Computed values

PtPb<sub>2</sub>(111) surface [Fm-3m, No. 225] by r2SCAN meta-GGA -> electron work function 3.73 eV